Computed values

HSE06 predicts that Fe6In2SnPb3 [Imm2] (under 9 GPa) (remark: not the ground state; doubtful: a reported test of magnetic order or of stability may not show what is said of it) has a net magnetic moment μ of 1.3 μ_B/atom.